First-principles data

amorphous Si3N4 with 4.3 F and 4.3 NH per nm², surface N atom (bonded to H and 2 Si; donating an H bond to O; 2.5 Å below the adsorbate-free surface's top heavy atom) beside reacted H2O (split into OH (on Si) and H (on N)), coverage = 0.86/nm2
functional: HSE06 ΔSCF on r2SCAN+rVV10 geometries
remark: its lab check passed, but had no case like this; one small patch, and a learned potential made the glass; the surface is metastable, as it has a lower form; other products may be lower
N 1s BE (vs. E$_{vac}$ of the adsorbate-free surface, one-point calibration to experiment): 402.96 eV
N 1s chemical shift referenced to the substrate's own N 1s line: 0.06 eV

(101)-oriented α-cristobalite SiO$_2$ with a single-silanol surface concentration of 4.9 × 10¹⁴ cm⁻², N atom (in C12H31AlN3; bonded to 2 C and Al) of reacted Al(NEt2)3 (turned into C12H31AlN3 (with H from the slab, on O)), coverage = 0.61/nm2
functional: HSE06 ΔSCF on r2SCAN+rVV10 geometries
remark: its lab check passed, but had no case like this; other products may be lower
N 1s BE (vs. E$_{vac}$ of the adsorbate-free surface, one-point calibration to experiment): 402.88 eV